DFT-PBEsol run on C1 Ge4 Si3 (space group No. 156), Ga(Ge) center (site 3 of 4), 1 out of 16 finished: electronic density of states near the Fermi level (within about 0.4 eV) = 0.140 states/eV per atom
DFT-PBE run on Au1 Pd1 (space group No. 166), neutral V(Pd) center, 32-atom cell, Au-rich growth conditions (remark: doubtful: it includes the strain energy of another functional's geometry) finished: E_f = 0.9 eV
DFT-r2SCAN run on As1 Sb3 Se3 (space group No. 160), neutral Sb(Se) center, vs. pure elements, 28 atoms/cell (remark: doubtful: it includes the strain energy of another functional's geometry) finished: E_f = 1.3 eV
DFT-PBEsol run on WRuN2 (space group P3m1), neutral C interstitial, 32-atom cell finished: electronic density of states near the Fermi level (within about 0.4 eV) = 0.476 states/eV per atom
optB88-vdW run on Ge3 Mo2 Nb2 Si5 (space group No. 38) finished: electronic density of states near the Fermi level (within about 0.4 eV) = 0.302 states/eV per atom
HSE06@PBE run on sanmartinite (ZnWO4), (001) facet, 9.9 Å thick finished: electron affinity (EA) = 4.3 eV
DFT (LDA) run on Ga2SbBi (space group R3m), neutral Ga vacancy (next to 1 Bi and 3 Sb), 28-atom cell finished: electronic density of states near the Fermi level (within about 0.4 eV) = 0.317 states/eV per atom
PET-OMat-S (machine-learned potential) run on Ge3 Ta1 Ti2 (space group No. 13) finished: formation energy per atom = -0.3 eV per atom
DFT (LDA) run on Co3 Ni1 Si8 (space group No. 47) finished: electronic density of states near the Fermi level (within about 0.4 eV) = 0.272 states/eV per atom
DFT (LDA) run on Al1 Hf1 Zr1 (space group No. 46), neutral Hf(Zr) center, 24 atoms per supercell finished: mean outward NN displacement Δr around the defect = -0.005 angstrom, largest atomic shift in the host crystal = 0.019 angstrom
vdW-DF run on Mg1 O4 Sn3 (space group No. 38), 2D slab, 2-layer stack (remark: doubtful) finished: average electron effective mass = 0.45 m_0
DFT-PBE run on (001) Al1 N3 Sc2 surface (space group No. 71), 18.5 Å thick finished: surface energy per unit area = 2.6 J/m²
rev-vdW-DF2 run on S8 Sn1 Ti2 Zr1 (space group No. 3), 2D slab, 2-layer stack (remark: doubtful: the cells may differ in a second way, such as a distortion that only some of them made, so their differences needn't come from the stated change) finished: theoretical lowest direct band-gap energy E_dir = 0.462 eV
DFT-PBE run on (11-20) Hf1 Mo1 N2 surface (space group No. 187), 5.9 Å thick finished: vacuum work function = 3.9 eV
r2SCAN+D3(BJ) run on Bi1 Sb1 Se2 Te1 (space group No. 160), 2D slab, 2-layer stack finished: electron affinity (EA) = 4.7 eV
DFT-PBEsol run on Fe, (110) film, about 10 Å thick, with Co for the outermost Fe finished: vacuum work function = 4.9 eV
PBE+D3(BJ) run on Mo1 Se1 Te1 (space group No. 160), 2D slab, 3-layer stack (remark: doubtful) finished: E_vac − E_VBM = 5.3 eV
DFT-PBEsol run on Si7C3Ge4 (space group R3m), neutral C vacancy (site 2 of 3), 42-atom cell (remark: doubtful) finished: electronic density of states near the Fermi level (within about 0.4 eV) = 0.258 states/eV per atom
DFT-PBE run on (11-20) C1 Nb2 surface (space group No. 164), 6.3 Å thick finished: surface energy per unit area = 3.0 J/m²
DFT-PBEsol run on TlNaF2 (space group R-3m), Mn substituting for Na, 1 in 7 finished: unit cell dimension a = 3.391 angstrom, cell parameter along the c axis = 19.31 angstrom, average of the 6 shortest interatomic distances from the doping site = 2.088 angstrom, change in average atomic volume = -1.358 %
DFT-PBEsol run on As1 Ga2 P1 (space group No. 160), Ge(As) center (site 1 of 2), 1 out of 8 (remark: doubtful: the moment doesn't fit the electron count, so bands are partly filled on this k-mesh) finished: net spin magnetic moment per cell = 0.522 Bohr magnetons, largest local spin magnetic moment μ_spin = 0.084 Bohr magnetons
DFT-PBEsol run on Au1 Li2 Mg3 (space group No. 164) finished: unit cell dimension a = 4.646 angstrom, cell parameter along the c axis = 5.734 angstrom, crystal density = 4.397 g/cm^3, mean NN distance = 2.776 angstrom, minimum interatomic distance = 2.737 angstrom
LAK run on half-Heusler ScAuSn (space group F-43m), (110) surface, 16.1 Å film finished: vacuum work function = 4.1 eV
WC run on In2GaAs3 (space group Cc) (remark: doubtful: it includes the strain energy of another functional's geometry) finished: formation energy per atom = -0.2 eV per atom